| crystal | space group | functional | bulk modulus [GPa] |
|---|---|---|---|
| NiSi2Tm | Cmcm | r2SCAN meta-GGA | 138 |